Computed values

DFT (PBEsol) predicts that Al₃CuLiNiY₃ [No. 190] has a density of 4.674 g/cm³, a mean distance to the nearest neighbour of 2.696 Å, a lattice constant a of 6.949 Å, a lattice constant c of 8.102 Å, a mean distance from Cu to its 9 nearest neighbours of 2.859 Å and a mean distance from Li to its 9 nearest neighbours of 2.879 Å.
DFT (LDA) predicts that the (100) surface plane of CrB-type vanadium monoboride (4.5 Å thick film) has a work function of 4.39 eV.